Crystal & Symmetry & Functional & Remark & Result \\
\hline
Mg4VO5 & I4/m & Boltzmann equation in r2SCAN+U & without scattering by spins & lattice thermal conductivity in its worst direction at 300 K by the Boltzmann equation in r2SCAN+U 33.13 W/(m K); mean lattice thermal conductivity at 300 K by the Boltzmann equation in r2SCAN+U 33.58 W/(m K) \\
CrO(PO4) & P4/n & Boltzmann equation in r2SCAN+U+rVV10 & without scattering by spins & lattice thermal conductivity in its worst direction at 300 K by the Boltzmann equation in r2SCAN+U 3.87 W/(m K); ratio of the lattice thermal conductivity in r2SCAN+U with dispersion forces at 300 K in the best direction to that in the worst 4.2; mean lattice thermal conductivity at 300 K by the Boltzmann equation in r2SCAN+U 12.10 W/(m K) \\
LiV(HPO4)(PO4) & Pc, #7 & Boltzmann equation in r2SCAN+U & without scattering by spins & lattice thermal conductivity in its worst direction at 300 K by the Boltzmann equation in r2SCAN+U 3.62 W/(m K); mean lattice thermal conductivity in r2SCAN+U at 300 K 4.29 W/(m K) \\
Ga2VO4 & Imma & Boltzmann equation in r2SCAN+U+rVV10 & without scattering by electrons or spins & lattice thermal conductivity in its worst direction at 300 K by the Boltzmann equation in r2SCAN+U 24.43 W/(m K); ratio of the best direction's lattice thermal conductivity to the worst's at 300 K by the Boltzmann equation in r2SCAN+U 1.12; mean lattice thermal conductivity at 300 K by the Boltzmann equation in r2SCAN+U 25.50 W/(m K); mean lattice thermal conductivity in r2SCAN+U with dispersion forces at 300 K in grains of 20 nm 6.15 W/(m K) \\